Simulation summary

1. YIn₃O₆ (R3): LDA (remark: doubtful: it includes the strain energy of another functional's geometry) excess enthalpy over a mechanical mixture of R3̄c In₂O₃ and R3̄c Y₂O₃ 15.37 meV atom⁻¹